compound, system, theory, remark, thermochemical threshold energy at 0 K [eV]
the gas-phase dissociative ionization e⁻ + Ga(tBu)3 → Ga(tBu)2 + tBu⁺ + 2 e⁻, -, r²SCAN-D4//ωB97X-D3(BJ), not checked against measurements, 8.97
gas-phase ion-pair formation e⁻ + Zn(OH)(iPr-amd) → Zn(iPr-amd)⁺ + OH⁻ + e⁻, "iPr-amd: N,N'-diisopropylacetamidinato", PBE0-D3(BJ)//ωB97X-D3(BJ), not checked against measurements, 8.92
electron-induced loss of a singly charged chlorine cation from gas-phase TaClBr2 leaving neutral TaBr2 and 2 free electrons, -, r²SCAN-D4//ωB97X-D3(BJ), not checked against measurements; a ground state's spin is unsure, 17.85
gas-phase dissociative ionization e⁻ + AuMe3(PMe3) → AuMe2(PMe3) + CH3⁺ + 2 e⁻, -, B2GP-PLYP-D3(BJ)//ωB97X-D3(BJ), not checked against measurements, 12.21
"gas-phase electron–RuOCl2 collision process yielding the RuOCl⁺ fragment ion, a neutral Cl atom and 2 free electrons", -, B2GP-PLYP-D3(BJ)//ωB97X-D3(BJ), not checked against measurements; a ground state's spin is unsure, 12.55
the gas-phase dissociative electron attachment e⁻ + NbO(OMe)2 → NbO(OMe)⁻ + OCH3, -, ωB97M-V//ωB97X-D3(BJ), not checked against measurements; a ground state's spin is unsure, 3.79
dissociative electron attachment to gas-phase BiOF yielding BiO⁻ + F, -, ωB97M-V//ωB97X-D3(BJ), not checked against measurements, 2.62
I⁻ production by DEA to gas-phase MoO2ClI with MoO2Cl as the neutral fragment, -, ωB97M-V//ωB97X-D3(BJ), not checked against measurements, -0.28
gas-phase dissociative electron attachment e⁻ + Ru(C6H6)(cod) → Ru(cod)⁻ + C6H6, "cod: 1,5-cyclooctadiene", PBE0-D3(BJ)//ωB97X-D3(BJ), not checked against measurements, 2.25
Cl⁻ production by DEA to gas-phase RuHCl2 with RuHCl as the neutral fragment, -, B2GP-PLYP-D3(BJ)//ωB97X-D3(BJ), not checked against measurements; a ground state's spin is unsure, 0.33
dissociative electron attachment to gas-phase SiCl(OH)2 forming OH⁻ and SiCl(OH), -, CCSD(T)//ωB97X-D3(BJ), not checked against measurements, 1.65
gas-phase Br⁺ formation via e⁻ + CrBr → Cr + Br⁺ + 2e⁻, -, PBE0-D3(BJ)//ωB97X-D3(BJ), "not checked against measurements; includes a large, rough spin-orbit shift", 14.96
gas-phase dissociative ionization e⁻ + Si(NMe2)3(OH) → Si(NMe2)3 + OH⁺ + 2 e⁻, -, r²SCAN-D4//ωB97X-D3(BJ), not checked against measurements, 18.43
"gas-phase electron–InFI2 collision process yielding the InFI⁺ fragment ion, a neutral I atom and 2 free electrons", -, PBE0-D3(BJ)//ωB97X-D3(BJ), not checked against measurements, 10.60
gas-phase dissociative ionization e⁻ + Hf(OiPr)3 → Hf(OiPr)2⁺ + OiPr + 2 e⁻, -, ωB97M-V//ωB97X-D3(BJ), not checked against measurements, 10.94
gas-phase dissociative electron attachment e⁻ + BH(NHMe)2 → BH(NHMe) + NHMe⁻, -, r²SCAN-D4//ωB97X-D3(BJ), not checked against measurements, 4.64
gas-phase dissociative ionization e⁻ + Rh(Me-amd)(C2H4) → Rh(C2H4)⁺ + Me-amd + 2 e⁻, "Me-amd: N,N'-dimethylacetamidinato", r²SCAN-D4//ωB97X-D3(BJ), not checked against measurements, 10.33
Cl⁻ + Cu channel in DEA to gaseous CuCl, -, B2GP-PLYP-D3(BJ)//ωB97X-D3(BJ), not checked against measurements, 0.14
dissociative electron attachment to gas-phase MgCl(NH2) forming NH2⁻ and MgCl, -, CCSD(T)//ωB97X-D3(BJ), not checked against measurements, 2.87
the gas-phase dissociative ionization e⁻ + Al(iPr) → Al⁺ + iPr + 2 e⁻, -, ωB97M-V//ωB97X-D3(BJ), not checked against measurements, 8.27
gas-phase dissociative ionization e⁻ + TiCl3(OSiMe3) → TiCl3⁺ + OSiMe3 + 2 e⁻, -, r²SCAN-D4//ωB97X-D3(BJ), not checked against measurements, 13.60
the gas-phase dissociative ionization e⁻ + SnH2(py) → SnH(py)⁺ + H + 2 e⁻, py: pyridine, ωB97M-V//ωB97X-D3(BJ), not checked against measurements, 8.37
the gas-phase ion-pair formation e⁻ + ReCl → Re⁺ + Cl⁻ + e⁻, -, ωB97M-V//ωB97X-D3(BJ), "not checked against measurements; unsure, as CCSD(T) disagrees; includes a large, rough spin-orbit shift; a ground state's spin is unsure", 7.76
gas-phase electron-impact dissociative ionization BeF + e⁻ → Be⁺ + F + 2e⁻, -, CCSD(T)//ωB97X-D3(BJ), not checked against measurements, 15.08
gas-phase dissociative ionization e⁻ + TaF4(OiPr) → TaF3(OiPr) + F⁺ + 2 e⁻, -, PBE0-D3(BJ)//ωB97X-D3(BJ), not checked against measurements, 23.37
the gas-phase dissociative ionization e⁻ + SnOCl2 → SnOCl + Cl⁺ + 2 e⁻, -, CCSD(T)//ωB97X-D3(BJ), not checked against measurements, 15.84
gas-phase dissociative electron attachment e⁻ + Rh(MeCp)(C2H4)2 → Rh(C2H4)2 + MeCp⁻, -, r²SCAN-D4//ωB97X-D3(BJ), not checked against measurements, 1.90
gas-phase ion-pair formation e⁻ + InCl(NEtMe) → In(NEtMe)⁺ + Cl⁻ + e⁻, -, r²SCAN-D4//ωB97X-D3(BJ), not checked against measurements, 5.79
gas-phase dissociative electron attachment e⁻ + P(tBu)Cl2 → P(tBu)Cl + Cl⁻, -, CCSD(T)//ωB97X-D3(BJ), not checked against measurements, -0.08
the gas-phase dissociative electron attachment e⁻ + Ge(GeH3)Cl3 → Ge(GeH3)Cl2 + Cl⁻, -, r²SCAN-D4//ωB97X-D3(BJ), not checked against measurements, 0.21
F⁻ production by DEA to gas-phase HOF with OH as the neutral fragment, -, ωB97M-V//ωB97X-D3(BJ), not checked against measurements, -1.30
F⁺ ejection from gaseous C2F5CH=CH2 under electron impact (products: CH2CHCF2CF2 + F⁺ + 2 e⁻), "parent molecule: 3,3,4,4,4-pentafluoro-1-butene", PBE0-D3(BJ)//ωB97X-D3(BJ), -, 22.62